Computed values

compound & space group & functional & result \\
\hline
monoclinic Ba4Sb2O & P2_1/m, no. 11 & r2SCAN+rVV10 & average Ba Bader charge 1.30 e; average Sb Bader charge -1.90 e; average O Bader charge -1.42 e \\
rhombohedral Ga2PbSb2O7 & R32, no. 155 & DFT-r2SCAN & average volume per atom 17.1 Å3/atom \\
Sc5Ru4Ir & P4/mmm & DFT-r2SCAN & number of electrons in occupied 3d states per Sc atom 1.8; scandium 3d band centre (filled states only, Fermi level at zero) -1.91 eV; number of electrons in occupied 4d states per Ru atom 7.6; ruthenium 4d band centre (filled states only, Fermi level at zero) -1.65 eV; number of electrons in occupied 5d states per Ir atom 8.1; iridium 5d band centre (filled states only, Fermi level at zero) -2.61 eV \\
tetragonal Mn5As4 & I4/m, no. 87 & DFT-r2SCAN & C16 8.7 GPa \\
rhombohedral ordered Cr2Se1.5S1.5 & R3, no. 146 & DFT-r2SCAN & average Cr Bader charge 1.33 e; average Se Bader charge -0.80 e; average S Bader charge -0.97 e \\
tetragonal ZrMgSc2C & P4/mmm, no. 123 & DFT-r2SCAN & unscreened plasma energy of the conduction electrons 2.14 eV; smallest eigenvalue of the unscreened plasma frequency tensor 2.05 eV; ħω of the lowest plasmon 8.05 eV; solar-weighted absorptance of an optically thick sample 52 %; visible light transmittance of a 10 nm film 25 %; width of the hyperbolic region 0.00 eV \\
monoclinic MnCdH2Cl8 & C2/m, no. 12 & r2SCAN+U+rVV10 & spin splitting between the valence band edges 0.03 eV; opposite-spin conduction band edge above the CBM 1.70 eV \\
scheelite-type sodium bismuth tungstate & I-4, no. 82 & DFT-r2SCAN & absolute value of the nuclear quadrupole coupling constant of bismuth 20.4 MHz; highest Bi NQR frequency 3.40 MHz \\
rhombohedral ZnCuRhSr & R3m, no. 160 & DFT-r2SCAN & volume-normalised absorption cross-section of a small spherical particle in water over 400–700 nm 21 μm²/μm³; volume-normalised absorption cross-section of a small spherical particle in water over 700–1350 nm 7.3 μm²/μm³ \\
La5Pb3Se & P63/mcm & DFT-r2SCAN & total spin magnetic moment with spin-orbit coupling 1.09 μB per formula unit \\
tetragonal PtPdNiMo & P4mm, no. 99 & DFT-r2SCAN & number of electrons in occupied 5d states per Pt atom 8.9; platinum 5d band centre (filled states only, Fermi level at zero) -3.81 eV \\
tetragonal GaNi14Ti & P4/mmm, no. 123 & DFT-r2SCAN & average Ti Bader charge 1.42 e; average Ni Bader charge -0.14 e; average Ga Bader charge 0.47 e \\